DFT results

Ru₂TiTa (110) surface (P4/mmm), slab thickness = 8.7 Å | PBE (remark: doubtful) | mean density of states in a window of roughly ±0.2 eV centred on EF 0.714 states/eV per atom
MnCu2 (P-3m1), (0001) surface, 6.2 Å film | LDA (remark: doubtful) | mean density of states in a window of roughly ±0.2 eV centred on EF 1.386 states/eV per atom
1T-tantalum(IV) sulfide, two-dimensional crystal, 1L | r²SCAN+D3(BJ) | mean density of states in a window of roughly ±0.2 eV centred on EF 0.522 states/eV per atom
TiHfSi₂ (Pmc2₁) | WC | mean density of states in a window of roughly ±0.2 eV centred on EF 0.280 states/eV per atom
AuCuAl2 (P21/m), (100) surface, 18.6 Å film | PBEsol | mean density of states in a window of roughly ±0.2 eV centred on EF 0.250 states/eV per atom
WC-type molybdenum phosphide (112̄0) surface, slab thickness = 8.1 Å | PBEsol | mean density of states in a window of roughly ±0.2 eV centred on EF 0.949 states/eV per atom
rock-salt titanium mononitride (110) surface (Fm3̄m), slab thickness = 5.9 Å | r2SCAN | mean density of states in a window of roughly ±0.2 eV centred on EF 0.447 states/eV per atom
β-molybdenum diboride (112̄0) surface, slab thickness = 9.1 Å | PBEsol | mean density of states in a window of roughly ±0.2 eV centred on EF 0.438 states/eV per atom